Simulation summary

Crystal  Space group  System  Theory  Remark  Result
AuAgCl$_4$  No. 15  -1% biaxial strain in the (001) plane  HSE06+D3(BJ)  -  calculated band gap 1.93 eV
Ru$_3$Hf$_5$  No. 123  -  DFT (PBEsol)  -  incompressibility 175 GPa
ZrMnCu$_2$O$_4$  No. 38  -  hybrid DFT (HSE06)  -  E$_{form}$ -1.78 eV atom⁻¹
ZrSn2S3Se3  P3m1  -  PET-MAD-S 1.6+D3(BJ) (machine-learned potential)  -  cell volume per atom 24.5 Å³ per atom
W$_3$Nb  No. 71  -  DFT (PBEsol)  -  electrical resistivity at 300 K 3.8 micro-ohm cm
NiCoS2  P-4m2  -  rVV10  not the ground state  minimum optical phonon frequency ω$_{min}$ at the Γ point (imaginary modes negative) 143.7 cm-1
In$_3$Sc$_2$YS$_6$  No. 12  -  DFT (r2SCAN)  -  calculated band gap 0.84 eV
Mg3Rh2Ir  Cmmm  -  DFT (PBEsol)  -  minimum optical phonon frequency ω$_{min}$ at the Γ point (imaginary modes negative) 44.74 cm-1; total EPC strength λ 0.412; conduction-electron mean free path at room temperature 8.669 nm
ZrInF$_5$  No. 44  -  vdW-DF  -  E$_{form}$ -3.38 eV atom⁻¹
HfMo2O8  P-3m1  -1.2% biaxial strain in the (0001) plane  rVV10  -  cell volume per atom 16.2 Å³ per atom
AgCa$_2$LiF$_6$  No. 146  -  DFT (PBEsol)  -  C33 65.58 GPa; C44 21.53 GPa; Poisson's ratio ν$_H$ in the Hill approximation 0.349; polycrystalline longitudinal sound velocity 4.774 km s⁻¹; isotropic aggregate V$_S$ 2.297 km s⁻¹; Debye temperature from elastic wave velocities 319.0 K
BAl$_3$PSb$_3$  No. 160  -  r2SCAN+SOC  -  E$_{form}$ 0.12 eV atom⁻¹